First-principles data

Hg$_3$AsSe$_4$Br (No. 186) / r²SCAN+rVV10 / gap slope with pressure -50.3 meV/GPa / calculated gap slope with log volume 1.34 eV / calculated least direct gap slope with log volume -0.36 eV / hydrostatic bulk modulus 26.6 GPa
Al2Se2ICl (Cm) / r²SCAN+rVV10 shifted to the HSE06 gap / refractive index at 589 nm (at 55° from a) 2.06 / refractive index at 589 nm (along b) 2.15 / refractive index at 589 nm (at 28° from c) 2.17
RbTaCl6 (R-3m) / r²SCAN+rVV10 / mean Bader charge (Rb) 0.90 e / mean Bader charge (Ta) 2.63 e / mean Bader charge (Cl) -0.59 e
Ga$_4$Fe$_3$Hf$_2$ (No. 69) / DFT-r2SCAN / mean Bader charge (Hf) 1.41 e / mean Bader charge (Fe) -0.40 e / mean Bader charge (Ga) -0.40 e
Al$_2$ZnSc (No. 40) / DFT-r2SCAN / states at the Fermi level per eV per atom of its element (Sc 3d) 0.65 / states at the Fermi level per eV per atom of its element (Zn 3d) 0.015 / states at the Fermi level per eV per atom of its element (Al 3p) 0.22
Bi$_2$Ca$_2$Ba$_2$O (No. 139) / r²SCAN+rVV10 / bulk over shear modulus 1.53 / longitudinal sound speed 3.62 km/s / transverse sound speed 2.14 km/s / mean sound speed 2.37 km/s / Debye temperature 225 K / minimum lattice thermal conductivity 0.45 W/(m K)
CsYSnCl6 (P312) / r²SCAN+rVV10 shifted to the HSE06 gap / onset of direct absorption at 1 per μm 4.82 eV / calculated onset above band gap 0.00 eV / onset of direct absorption at 10 per μm 4.87 eV / direct absorption at 589 nm 0.00 per μm / efficiency of an ideal solar cell 0.5 μm thick by direct absorption 0.0 %
Mn$_2$CrV$_6$ (No. 12) / DFT-r2SCAN / resistivity times mean free path along worst axis 19.2 ×10⁻¹⁶ Ω m²